Q: What does r2SCAN+rVV10 give for Ge2AsS2(401) surface (C2/m) (outermost layer S, subsurface Ge)?
A: The average surface stress (fxx + fyy)/2 (positive in tension) is 0.3 N/m.

Task: estimate the r2SCAN result for a (100) slab of hafnium palladium antimonide Hf2PdSb3 (P-4m2) (outermost layer half a plane of HfSb2, subsurface HfPdSb).
Answer: average surface stress (fxx + fyy)/2 (positive in tension) 1.4 N/m

Task: estimate the r2SCAN result for the (0001) surface of Ca9Sn3N2 (P-3m1) (ending in Sn over 3 Ca).
Answer: average surface stress (fxx + fyy)/2 (positive in tension) 0.4 N/m

Task: estimate the r2SCAN result for palladium dioxide(100) surface (Pnnm) (outermost layer O, subsurface Pd).
Answer: average surface stress (fxx + fyy)/2 (positive in tension) 1.2 N/m

Q: What does r2SCAN give for zinc tungstate(001) surface (P21/c) (outermost layer O, subsurface O and ZnW)?
A: The average surface stress (fxx + fyy)/2 (positive in tension) is 1.3 N/m.

Task: estimate the r2SCAN result for the (20-1) surface of La3Ga4Al2 (C2/m) (ending in Ga over La).
Answer: average surface stress (fxx + fyy)/2 (positive in tension) 1.0 N/m

Q: What does r2SCAN give for the (100) surface of CaCo2Ga3 (Cmcm) (ending in half a plane of CaGa over Ga)?
A: The average surface stress (fxx + fyy)/2 (positive in tension) is 1.0 N/m.

Task: estimate the r2SCAN result for scandium(III) sulfide(10-11) surface (R-3) (outermost layer half a plane of Sc, subsurface S and S).
Answer: average surface stress (fxx + fyy)/2 (positive in tension) 0.0 N/m

Task: estimate the r2SCAN+rVV10 result for the (001) surface of C4H6DyFO6 (C2/m) (ending in half a plane of F over 2 H) (remark: 4f levels left out).
Answer: average surface stress (fxx + fyy)/2 (positive in tension) 0.5 N/m

Q: What does r2SCAN+rVV10 give for thallium carbonate(001) surface (C2/m) (outermost layer O, subsurface Tl)?
A: The average surface stress (fxx + fyy)/2 (positive in tension) is 0.1 N/m.

Q: What does r2SCAN give for the (0001) surface of C40 NbSi2 (P6222) (ending in NbSi2 over NbSi2)?
A: The average surface stress (fxx + fyy)/2 (positive in tension) is 3.7 N/m.

Task: estimate the r2SCAN+rVV10 result for hafnium triselenide(100) surface (P21/m) (outermost layer Se, subsurface Se and Hf).
Answer: average surface stress (fxx + fyy)/2 (positive in tension) 0.1 N/m

Task: estimate the r2SCAN result for a (210) slab of tantalum rhodium germanide TaRhGe (Pnma) (outermost layer Ge, subsurface Ta).
Answer: average surface stress (fxx + fyy)/2 (positive in tension) 2.5 N/m

Q: What does r2SCAN+rVV10 give for a (10-1) slab of magnesium tin telluride MgSn5Te6 (C2/m) (outermost layer Te, subsurface MgSn5Te4)?
A: The average surface stress (fxx + fyy)/2 (positive in tension) is 0.0 N/m.

Q: What does r2SCAN give for intermetallic Ir3Sn7(211) surface (Im-3m) (outermost layer half a plane of Sn, subsurface 2 Sn)?
A: The average surface stress (fxx + fyy)/2 (positive in tension) is 1.4 N/m.

Q: What does r2SCAN+U give for barium cobalt vanadate(112) surface (I41/acd) (outermost layer half a plane of O, subsurface O, half a plane of Ba2O2, V, Co, half a plane of O and O)?
A: The average surface stress (fxx + fyy)/2 (positive in tension) is 0.3 N/m.

Task: estimate the r2SCAN result for epsilon-tricopper antimonide(011) surface (outermost layer Sb, subsurface Cu).
Answer: average surface stress (fxx + fyy)/2 (positive in tension) 2.7 N/m

Q: What does r2SCAN give for the (001) surface of MnPd2 (Pnma) (ending in Pd over Mn)?
A: The average surface stress (fxx + fyy)/2 (positive in tension) is 1.0 N/m.

Q: What does r2SCAN give for CaNiSiN(001) surface (P4/nmm) (outermost layer CaN, subsurface Si)?
A: The average surface stress (fxx + fyy)/2 (positive in tension) is 2.2 N/m.

Q: What does r2SCAN give for intermetallic BaSn2(01-11) surface (P-3m1) (outermost layer Sn, subsurface Ba)?
A: The average surface stress (fxx + fyy)/2 (positive in tension) is 0.9 N/m.

Q: What does r2SCAN give for a (131) slab of thulium nickel germanide TmNiGe2 (Cmcm) (outermost layer Ni, subsurface Ge)?
A: The average surface stress (fxx + fyy)/2 (positive in tension) is 1.8 N/m.

Q: What does r2SCAN+rVV10 give for a (110) slab of barium tin antimonide BaSnSb2 (I4/mcm) (outermost layer half a plane of Ba, subsurface Sb)?
A: The average surface stress (fxx + fyy)/2 (positive in tension) is -0.1 N/m.

Q: What does r2SCAN give for the (010) surface of Sr3Au4Sn4 (Immm) (ending in Sr3Au4Sn4 over Sr3Au4Sn4)?
A: The average surface stress (fxx + fyy)/2 (positive in tension) is 0.7 N/m.

Q: What does r2SCAN give for Ba7In2Se6F8(010) surface (C2/m) (outermost layer Ba7In2Se6F8, subsurface Ba7In2Se6F8)?
A: The average surface stress (fxx + fyy)/2 (positive in tension) is 0.1 N/m.